DFT results

r²SCAN shifted to the HSE06 gap predicts that CsMgN2H3 (space group Pnma) has a refractive index na at 589 nm of 1.78, a refractive index nb at 589 nm of 1.79 and a real part of the refractive index for E ∥ c at 589 nm of 1.84.